First-principles data

formula, space group, functional, remark, formation energy [eV/atom]
Rh2CuGe, Fm-3m, DFT-HSE06, doubtful: it includes the strain energy of another functional's geometry, -0.56
Ag4InBi3Sb4, Pm, DFT-PBEsol, -, 0.08
In3GaN2Sb2, C2/m, DFT-r2SCAN, -, 0.38
YAu2Sn, I4/mmm, r2SCAN-L, -, -0.65